1. NbNi2O6Sc in No. 4: r2SCAN+U total magnetic moment per atom 0.0 μB per atom
2. O6TcTi2 in No. 14: DFT-r2SCAN total magnetic moment per atom 0.0 μB per atom